First-principles data

r²SCAN gives Au5Ag7 (C2/m) a theoretical band gap with spin-orbit coupling of 0.00 eV.

HSE predicts that SnGaS2 (I4/mcm) has a theoretical band gap with spin-orbit coupling of 0.00 eV.

r²SCAN predicts that In9Au11 (C2/m) has a theoretical band gap with spin-orbit coupling of 0.00 eV.

HSE predicts that NiTa2Se7 (C2/m) has a theoretical band gap with spin-orbit coupling of 0.00 eV.

r²SCAN predicts that Hg4Ba (I4/mmm) has a theoretical band gap with spin-orbit coupling of 0.00 eV.

HSE gives Y5SbTe4 (I4/mmm) a theoretical band gap with spin-orbit coupling of 0.00 eV.

r2SCAN+rVV10 predicts that Zr2KTe6 (Amm2) has a theoretical band gap with spin-orbit coupling of 0.00 eV.

r²SCAN predicts that Zn7Au2Pd (P3m1) has a theoretical band gap with spin-orbit coupling of 0.00 eV.